Within r2SCAN, Ta6AlSi [Pm-3] is found to have a shear modulus of 63.7 GPa, a Young's modulus of 172 GPa, a Poisson ratio of 0.35, a density of 14 g/cm³, a hydrostatic bulk modulus of 195 GPa and a universal anisotropy index of 1.1.